Simulation summary

Crystal	Space group	System	Theory	Remark	Result
an isolated pair of neutral Rb and Nb atoms	-	lowest electronic state found, spin-unrestricted	scalar-relativistic r2SCAN	-	total spin squared ⟨S²⟩ at an interatomic distance of 2.2 Å 12; total spin squared ⟨S²⟩ at an interatomic distance of 2.4 Å 12; total spin squared ⟨S²⟩ at an interatomic distance of 2.6 Å 12; total spin squared ⟨S²⟩ at an interatomic distance of 2.8 Å 12
α-cristobalite SiO₂(101) surface with 4.9 single silanol groups per nm²	-	band of the rock of CH3 bonded to N (the 3rd highest in wavenumber of 3 such; 4 modes per cell) at the reacting site before the step O-Hf(C5H5)(NMe2)2* → O-HfH(C5H5)(NMe2)* + MeN=CH2 (earlier: HfCp(NMe2)3 binds at O-H and loses NMe2 as HNMe2), 1.6 nm² supercell	DFT (PBEsol)	such values missed their lab check in r2SCAN+rVV10	mean harmonic wavenumber weighted by IR intensity 1035 cm⁻¹
amorphous InGaZnO₄ with a surface OH density of 6.9 nm⁻²	-	surface Zn atom (bonded to 4 O; 1.9 Å below the adsorbate-free surface's top heavy atom) beside reacted TaCl5 (split into Cl4Ta (on In and O) and Cl (on Ga)), surface coverage 0.86 nm⁻²	r2SCAN ΔSCF on r2SCAN+rVV10 geometries	its lab check passed, but had no case like this; one small patch, and a learned potential made the glass; the surface is metastable, as it has a lower form; its calibration, in a metal, may not carry over; other products may be lower	zinc 2p3/2 ionisation energy referred to the adsorbate-free surface's vacuum level after calibration against a single measured line 1026.20 eV
Si(100)-(2×1), with one H on each dimer atom	-	AsH3 adsorbed, 1.18 nm² cell	HSE06-D3(BJ)//r2SCAN+rVV10	not checked against measurements	molecular adsorption energy (negative if bound) -0.33 eV
elementary step CF₃* + * → CF₂* + F* on Ir(111)	-	-	r2SCAN+rVV10//rev-vdW-DF2	not checked against measurements	ΔrE for separately adsorbed species 0.13 eV
AuAl2	Fm-3m	neutral Au vacancy, removed Au referred to the pure element	RPBE on rescaled r2SCAN geometries	not checked against measurements	formation energy 2.63 eV
transition state for conversion of RhH(CO)₄ and HI into RhI(CO)₄ and H₂ by homogeneous vapor-phase protonolysis	-	singlet pathway	ωB97X-D3(BJ)	-	d(H–H) of the forming bond 0.90 angstrom; MBO(H–H) for the bond being formed 0.52
an O vacancy near the interface of Al2O3 on GaN(0001)	-	2.7 Å into the amorphous Al2O3 from interface 1, the Ga face, (0001), of GaN against Al2O3, total charge +1, reaction: H in the O vacancy → the vacancy + H on a nearby anion	r2SCAN + transition-state theory with a kT/h prefactor	one path at one site in one model; not checked against measurements	log10 of the zero-point-energy-corrected forward reaction frequency in Hz (s⁻¹) at 125 °C -13.1; log10 of the zero-point-energy-corrected forward reaction frequency in Hz (s⁻¹) at 400 °C -2.3; log10(k_rev/s⁻¹) with zero-point energy correction at 125 °C 9.0; log10(k_rev/s⁻¹) with zero-point energy correction at 400 °C 10.8
amorphous Si₃N₄ film surface with NH₂ and NH site densities of 4.3 and 4.3 nm⁻², respectively	-	reaction Mo(CO)6 → Mo(CO)5* + CO at a full inhibitor layer of CF3COOH (bound by CF3COOH + NH2* → C2O2F3* + NH3; 3.4 per nm²), 1.16 nm² surface unit cell	r2SCAN+rVV10	not checked against measurements; its edge-sharing tetrahedra may be unusually reactive; one patch of a glass that a learned potential made; the slab has a lower form	ΔE_rxn (separated reactants → adsorbed products) 0.92 eV; reaction energy from the separated reactants to the separated products 1.04 eV
ionizing electron–V(NH₂)₃ collision producing V(NH₂)₂ + NH₂⁺ + 2e in the gas phase	-	-	B2GP-PLYP-D3(BJ)//ωB97X-D3(BJ)	not checked against measurements	thermochemical onset at 0 K 14.49 eV
freestanding (001)-oriented HfO₂ thin film 2 cation layers thick, cut from the ferroelectric orthorhombic Pca2_1 phase	-	bulk polarization along c, both surfaces with 2 H₂O adsorbed apiece per 26 Å² cell, surface polarity assigned as cleaved	HSE06 on r2SCAN+rVV10 geometries	not checked against measurements; the film left that phase as it relaxed, and what it became depends on the search	slab energy in excess of the bulk crystal and free H₂O at 0 K, divided by the total area of both surfaces -0.121 J m-2; formation energy relative to monoclinic P21/c bulk and gas-phase H₂O at 0 K -26.7 meV per cation
an O vacancy near the interface of SiO2 on Si0.75Ge0.25(001) strained to Si	-	2.0 Å into the amorphous SiO2 from interface 1, total charge 0, reaction: Si-Si + H2 → Si-H + H-Si	HSE06 + transition-state theory with a kT/h prefactor	one path at one site in one model; may include a change elsewhere in the stack; the reactants have a lower arrangement; not checked against measurements	log10 of the zero-point-energy-corrected forward reaction frequency in Hz (s⁻¹) at 125 °C -10.0; log10 of the zero-point-energy-corrected forward reaction frequency in Hz (s⁻¹) at 400 °C -0.4
bare Ru(0001)	-	tetrakis(dimethylamido)hafnium adsorbed on a full inhibitor layer of methanesulfonic acid (bound by MeSO3H → CH3SO3* + ½ H2; 5.7 per nm²), 1.57 nm² cell	transition-state theory on r2SCAN+rVV10	not checked against measurements; with estimated vibrations	log10 of the molecular desorption rate constant in s⁻¹ at 150 °C 12.0
product complex (PC) for the ligand exchange RhCl(PF₃)₂(g) + Si₂H₆(g) → RhH(PF₃)₂(g) + SiH₃SiH₂Cl(g)	-	spin-zero state	ωB97M-V//ωB97X-D3(BJ)	not checked against measurements	enthalpy change from the free reactants at 298 K -145.9 kJ/mol
MoBr₄ on Zn-precovered Mo(110) (14.3 Zn/nm²)	-	1.12 nm² surface supercell	rev-vdW-DF2	-	adsorbate net charge from Bader charge analysis -1.06 e; change in surface work function after adsorption 0.33 eV; highest harmonic vibrational frequency of the adsorbate 212 cm⁻¹
niobium	Im3̄m	under (112)[1̄1̄1] shear, all other stress components relaxed	r2SCAN meta-GGA	the structure may change to another form before the highest stress	strain energy at 2.4% shear strain 0.5 meV/atom; strain energy at 3% shear strain 0.6 meV/atom; strain energy at 3.5% shear strain 0.7 meV/atom; strain energy at 5.2% shear strain 2.0 meV/atom; strain energy at 7% shear strain 4.5 meV/atom; strain energy at 10.5% shear strain 14.6 meV/atom
hydroxylated monoclinic ZrO2(-111), with 4.5 bridging OH per nm²	-	reaction O-Hf(C5H5)(NMe2)2* + H2O → O-Hf(C5H5)(NMe2)(OH)* + HNMe2 (co-reactant's ligand exchange; following O-H* + HfCp(NMe2)3 → O-Hf(C5H5)(NMe2)2* + HNMe2; the grafted Hf is bonded to two O of the surface), 1.33 nm² cell	transition-state theory on rev-vdW-DF2//r2SCAN+rVV10	r2SCAN+rVV10 missed its lab check on barriers; a higher saddle may lie on the way; the barrier may be largely the molecule's release from another site	log10 r (r in s⁻¹ per free site), from the gas phase at 1 Torr and 200 °C 4.1; log10 r (r in s⁻¹ per free site), from the gas phase at 1 Torr and 300 °C 3.6; log10 r (r in s⁻¹ per free site), from the gas phase at 1 Torr and 400 °C 3.3; log10(k/s⁻¹) from the adsorbed state at 100 °C 2.3; log10(k/s⁻¹) from the adsorbed state at 200 °C 4.5; log10(k/s⁻¹) from the adsorbed state at 300 °C 5.9
tungsten	Im3̄m	zinc replacing tungsten at the pure screw (1/2)⟨111⟩ dislocation, slip vector 1/2⟨111⟩, line sense along ⟨111⟩, one defect per 8.2 Å of dislocation length	r2SCAN on PBEsol geometries	this method missed its lab check	segregation energy to the dislocation, sign chosen so that positive means attraction 0.77 eV
monoclinic P21/c ZrO₂ with 3.12% cation-site Sr doping and 1.56% of O sites vacant for charge compensation	-	film constrained in plane to the (001) net of the polar phase, biaxially strained by -2%, own lowest-energy orientation, alloy modeled by one Zr₃₁SrO₆₃ SQS	DFT (PBEsol)	not checked against measurements	smallest of the three pseudocubic lattice parameters 4.954 angstrom; middle pseudocubic lattice parameter 5.161 angstrom; longest pseudocubic lattice constant 5.381 angstrom
gas-phase protolysis Rh(cod)Cp + HI → Rh(cod)I + CpH	-	cod: 1,5-cyclooctadiene	ωB97M-V//ωB97X-D3(BJ)	this method missed its lab check on activation energies; the saddle lies below the separated products	enthalpy barrier at 298 K with respect to the free reactants on the singlet potential energy surface 53.2 kJ/mol
polar orthorhombic (Pca2_1) ZrO₂, Si on 6.25% of cation sites, uncompensated O vacancies on 3.12% of O sites	-	0 GPa, Zr₃₀Si₂O₆₂ quasirandom supercell, single configuration	DFT-LDA	not checked against measurements	Hill bulk modulus, BH 213 GPa; G_VRH 91 GPa
AlI₃ adsorbate on the Al/Sc-terminated Al₃Sc(111) facet	-	-	RPBE//rev-vdW-DF2	the same calculation in rev-vdW-DF2 missed its lab check	binding energy to the surface (negative if bound) -1.27 eV; E_f [reference phases: Al(s), HI(g), H₂(g)] -3.95 eV
amorphous In-Ga-Zn oxide (In:Ga:Zn = 1:3:6)	-	mean spectrum of 8 random O atoms, defect-free, quenched sample 1, 1 eV broadening, energy scale calibrated to ZnO's measured peak	LAK with a full core hole on r2SCAN geometries	not checked against measurements; a learned potential made the glass	O K-edge absorption cross section at the 1st of 2 peaks 0.88 Mb; O K-edge XAS intensity at the top of peak 2 of 2 (as a cross section) 0.85 Mb
amorphous GaZnO_x (Ga/Zn = 1/1)	-	Ga atom (neighbours O at 1.82, 1.84, 1.84 and 1.95 Å; nearest metal Ga at 2.89 Å; 3.9 Å from the defect) at an O vacancy (charge +1; the missing O was bonded to 2 Ga and 1 Zn; nearest metals Ga at 1.8 Å, Zn at 2.0 Å, Ga at 2.7 Å, Ga at 3.5 Å and Ga at 3.6 Å)	r2SCAN meta-GGA	not checked against measurements; a learned potential made the glass; this method's Ga and In couplings were 30 to 70% too small in two measured radicals; the isotropic part lacks core polarization; this form is never the stable one in HSE06	isotropic average Tr(A)/3 of the ⁶⁹Ga hyperfine tensor 19.8 MHz; principal ⁶⁹Ga hyperfine coupling constant of smallest magnitude 19.1 MHz; intermediate-magnitude principal value of the ⁶⁹Ga hyperfine tensor 20.0 MHz; largest-magnitude principal value of the ⁶⁹Ga hyperfine tensor 20.3 MHz
adsorbed ruthenium cluster of 4 atoms on clean RuAl(110)	-	most stable structure located, not reacted with the substrate	RPBE	the same calculation in r2SCAN+rVV10 missed its lab check	energy released per atom when isolated adatoms aggregate into the cluster (positive if exothermic) 0.47 eV; detachment energy of one atom to an isolated adatom 1.03 eV; excess energy per atom relative to the bulk metal 0.95 eV; average binding energy per atom of the supported cluster, free-atom reference (positive = bound) 5.02 eV; fragmentation energy, N → 2 + 2 atoms, both fragments adsorbed 0.99 eV
Ge(110) slab with H atoms on the remaining surface sites	-	band of the wag of SiH2 bonded to C and Ge (mixed with the rock of CH3 bonded to Si; Si-C stretch of CH3 bonded to Si; one mode per cell) at the reacting site after the step SiH3CH3(g) → SiH2CH3* + H* (at two bonded surface atoms (bare Ge and bare Ge)), 1.4 nm² supercell	DFT (PBEsol)	the product may have lower forms	band position (harmonic approximation) 634 cm⁻¹
La-doped layered hexagonal Al₀.₇₅Sc₀.₂₅N (8.33% of cation sites, layers held flat)	-	-1% biaxial strain relative to the wurtzite phase's (0001) plane, one Al₃₂Sc₁₂La₄N₄₈ SQS cell	DFT-LDA	not checked against measurements	a-axis lattice constant 3.239 angstrom; lattice constant c 4.592 angstrom
oxidative addition Pt(PF₃)₃(g) + H₂O(g) → PtH(OH)(PF₃)₃(g)	-	-	PW6B95-D3(BJ)//ωB97X-D3(BJ)	the same calculation in ωB97M-V missed its lab check on transition metals' reaction enthalpies; a species has a lower, rearranged form	ΔrH(298 K) 107.3 kJ/mol
amorphous MoO₃ with 4.1 OH/nm² (model of the native oxide on Mo)	-	reaction [C6H6N]* + MoCl5 → Cl* + [C6H6N]MoCl4 at a full inhibitor layer of aniline (bound by aniline + OH* → C6H6N* + H2O; 2.7 per nm²), 1.46 nm² surface unit cell	rev-vdW-DF2//r2SCAN+rVV10	not checked against measurements; from a constrained structure, not a true saddle; one patch of a glass that a learned potential made	transition-state level, with the zero of energy at the separated reactants 0.35 eV; activation barrier relative to the adsorbed state 1.38 eV
rupture of the boron–oxygen bond of B(OH)₂–OSi(OH)₃, a molecular model of borosilicate glass, through H₃O⁺-mediated acid hydrolysis in water	-	1 further explicit water, etchant at 1 mol/L, associative path	PBE0-D3(BJ)/SMD//B3LYP-D4	this method missed its lab check; with so few waters the separated reactants lie too high, so the etchant seems too reactive	overall free-energy barrier ΔG‡ (25 °C, largest climb from the reactants or any earlier minimum) 72.7 kJ/mol; log10 of the per-bond transition state theory rate in s⁻¹ at 25 °C in 1 M etchant 0.1
cubic indium oxide	-	Na dopant on an In site (NaIn), In position of site symmetry C2, charge state 0, defect density 1E20/cm³	HSE06 (partly with r2SCAN force constants) + T-matrix and Boltzmann transport	the same calculation in r2SCAN missed its lab check	κL (300 K, boundary MFP 20 nm) 3.32 W m-1 K-1; κL (300 K, boundary MFP 100 nm) 5.21 W m-1 K-1; κL (300 K, boundary MFP 1000 nm) 8.48 W m-1 K-1
amorphous TiO2 with 4.1 OH per nm²	-	MoO2Cl2 adsorbed on a full inhibitor layer of bis(dimethylamino)dimethylsilane (bound by SiMe2(NMe2)2 + H* → SiC4H12N* + C2H7N; 2.0 per nm²), 1.46 nm² cell, gas at 10 Pa	transition-state theory on HSE06-D3(BJ)//r2SCAN+rVV10	not checked against measurements; one patch of a glass that a learned potential made; with estimated vibrations	log10(θ) at adsorption-desorption equilibrium for the intact molecule, 400 °C, reactions ignored -3.5